{"compound": "YScO3", "space_group": "P2/m", "method": "DFT (PBE)", "average distance from the Y site to its 7 nearest neighbors [Å]": 2.345}